Computed values

Nb4Au in #87 by DFT (r2SCAN) => lowest optical phonon at the zone centre (negative if imaginary) 105.9 cm⁻¹
YScAl2N4 in #12 by DFT (r2SCAN) => lowest optical phonon at the zone centre (negative if imaginary) 183.9 cm⁻¹, mean electronic relative permittivity 7.150, long-wavelength refractive index (mean over directions) 2.674
ordered FrBr0.75I0.25 in #65 by LC-ωPBE => lowest optical phonon at the zone centre (negative if imaginary) 18.47 cm⁻¹
Ga2AsBi in #122, fixed Al2AsBi cell by DFT-PBEsol => lowest optical phonon at the zone centre (negative if imaginary) 43.42 cm⁻¹